Simulation summary

When a neutral In vacancy in Rb2LiInF6 (Fm-3m) (40-atom cell) is calculated with optB88-vdW, the calculated largest energy gap near the Fermi level is 5.636 eV and the calculated energy gap between occupied and unoccupied states is 0.000 eV.
We ran vdW-DF-cx on a substitutional Mo impurity at the W site (MoW) in trigonal Rb3NaW2O8 (P-3m1, #164) (on 1 of 6 sublattice sites) and found that its calculated largest energy gap near the Fermi level is 4.695 eV and its calculated energy gap between occupied and unoccupied states is 4.695 eV.
When a substitutional N impurity at the O site (NO) in tetragonal MgCdZn2O4 (I-4, #82) (on 1 of 16 sublattice sites) is calculated with GGA-PBEsol (remark: doubtful), the calculated largest energy gap near the Fermi level is 0.291 eV.
We ran HSE06 on a substitutional Ge impurity at the Ti site (GeTi) (site 2 of 5) in monoclinic HfTi5N4O6 (Cm, #8) (on 1 of 15 sublattice sites) and found that its calculated largest energy gap near the Fermi level is 3.044 eV and its calculated energy gap between occupied and unoccupied states is 3.044 eV.
We ran HSE06 on double perovskite Ba2InTaO6 and found that its calculated largest energy gap near the Fermi level is 5.949 eV and its calculated energy gap between occupied and unoccupied states is 5.949 eV.
We ran HSE06 on a substitutional Zn impurity at the Cu site (ZnCu) in monoclinic NaCuMnSe2 (Cm, #8) (on 1 of 6 sublattice sites) and found that its calculated largest energy gap near the Fermi level is 1.649 eV and its calculated energy gap between occupied and unoccupied states is 0.000 eV.
When Sb substituting for Te (next to 4 Cd) in Mg3Cd3Se4Te2 (P3m1) (1 in 8) is calculated with HSE06 (remark: doubtful), the calculated largest energy gap near the Fermi level is 0.844 eV, the total spin magnetic moment of the cell is 0.000 μB and the maximum spin magnetic moment on a single atom is 0.000 μB.
When a substitutional Sb impurity at the Pb site (SbPb) (site 2 of 3) in monoclinic Pb4S3Te (Cm, #8) (doped with 25% antimony) is calculated with mBJ, the calculated largest energy gap near the Fermi level is 0.594 eV and the calculated energy gap between occupied and unoccupied states is 0.000 eV.